When the reaction CoCp(CO)2 → C7H4CoO2* + H* (by C-H scission; CoCp(CO)2 = dicarbonyl(cyclopentadienyl)cobalt) on bare (0001) face of cobalt (in-plane cell area 0.84 nm²) is calculated with r²SCAN+rVV10, the lower bound for the imaginary normal-mode frequency of the first-order saddle point is 958 1/cm.

We ran r²SCAN+rVV10 on the reaction O-H* + SiMe2(C2H4CF3)(NMe2) → O-SiMe2(C2H4CF3)* + HNMe2 (SiMe2(C2H4CF3)(NMe2) = (dimethylamino)dimethyl(3,3,3-trifluoropropyl)silane) on amorphous HfO2 surface bearing 6.7 OH groups per nm² (in-plane cell area 1.19 nm²) (remark: one patch of a glass that a learned potential made) and found that its lower bound for the imaginary normal-mode frequency of the first-order saddle point is 74 1/cm and its zero-point energy correction to the transition-state energy relative to the separated reactants is 0.14 eV.